TmAu4 [I4/m, no. 87], (231)-oriented surface
functional: r2SCAN
surface energy per unit area: 1.16 J/m2

BaPtIn2 [Cmcm, no. 63], (130)-oriented surface
functional: r2SCAN
surface energy per unit area: 0.68 J/m2

Y2Zr3Si4 [P2_1/c, no. 14], (001)-oriented surface
functional: r²SCAN+rVV10
surface energy per unit area: 1.92 J/m2

ordered Zr0.5Ti1.5Sb [I4mm, no. 107], (001)-oriented surface
functional: r2SCAN
surface energy per unit area: 1.18 J/m2

Ba2MgMoO6 [Fm-3m], (210) surface
functional: r²SCAN+U
surface energy per unit area: 1.18 J/m2

epsilon-Cu3Sn [Pmmn], (021) surface
functional: r2SCAN
surface energy per unit area: 0.94 J/m2

HgSn2As2 [R-3m, no. 166], (0001)-oriented surface
functional: r²SCAN+rVV10
surface energy per unit area: 0.33 J/m2

orpiment (arsenic(III) sulfide) [P2_1/c, no. 14], (010)-oriented surface
functional: r²SCAN+D4
surface energy per unit area: 0.15 J/m2